A (100) slab of rammelsbergite (NiAs2) (4.7 Å thick layer) was studied in r²SCAN+rVV10, where its work function equals 4.95 eV.
Within DFT (PBEsol), a (001)-oriented film of Co2Ag2Cu (~11 Å thick, indexed on the ordered crystal's axes) is found to have a net magnetic moment of 0.69 μB/atom.
A (100) slab of HfTa2Ge2 [No. 127] (10.4 Å thick layer) was studied in DFT (PBEsol), where its density of states within about 0.2 eV of the Fermi level equals 0.707 states/eV per atom.
Pd3Bi2S2 [No. 199] was studied in hybrid DFT (HSE06), where its density of states within about 0.4 eV of the Fermi level equals 0.199 states/eV per atom.
A (10-10) slab of SrLa2Cu6 [No. 191] (19.1 Å thick layer) was studied in AM05, where its density of states within about 0.2 eV of the Fermi level equals 0.720 states/eV per atom.
Within hybrid DFT (HSE06), a (110) slab of Ag5Zn2Ga4 [No. 12] (9.0 Å thick layer) is found to have a work function of 4.08 eV.
Within DFT (PBEsol), SrMgAgAuZn [No. 5] is found to have a mean distance from Au to its 5 nearest neighbours of 2.764 Å.
Within DFT (r2SCAN), CdZnSnPbAs4 [No. 82] is found to have a volume of 27.6 Å³/atom.
Within DFT (r2SCAN), a neutral native I interstitial in SrFeO6I [No. 149] (27-site supercell) (remark: not the ground state) is found to have a net spin moment of the cell of 14 μB and a largest spin moment on one atom of 3.962 μB.
A (010) slab of KAu3Sn3 [No. 59] (11.5 Å thick layer) was studied in optB86b-vdW, where its density of states within about 0.2 eV of the Fermi level equals 0.386 states/eV per atom.
A neutral Sc monovacancy (site 2 of 2) in ScGeSbTe4 [No. 8] (42-site supercell, all Δμ = 0 relative to the elemental phases) was studied in DFT (r2SCAN) (remark: doubtful), where its formation energy equals 4.68 eV.
Pd2PtB2 [No. 5] was studied in PET-OMAD-S (machine-learned potential), where its formation energy equals -0.22 eV/atom.
Within PET-OMat-S (machine-learned potential), a (100) slab of MgZn2S2Se [No. 44] (5.8 Å thick layer) is found to have a surface energy of 0.43 J/m2.
A Mo atom occupying a Si lattice site in Mg2SiO4 [No. 164] (substituted fraction x = 1/6) was studied in M08-SO (remark: doubtful), where its theoretical widest gap near the Fermi level equals 6.210 eV. When undoped Mg2SiO4 (forsterite, Pnma) is measured, the band gap is 8.7 eV (300 K, normal-incidence specular reflectance).
Within r²SCAN+SOC, a (110) slab of cubic Rb3Bi (6.3 Å thick layer) (remark: doubtful: it includes the strain energy of another functional's geometry) is found to have a surface energy of 0.17 J/m2.
A neutral Pt-on-Zn antisite defect in ScPt2Zn [No. 139] (32-site supercell) was studied in DFT (PBEsol), where its density of states within about 0.4 eV of the Fermi level equals 0.297 states/eV per atom.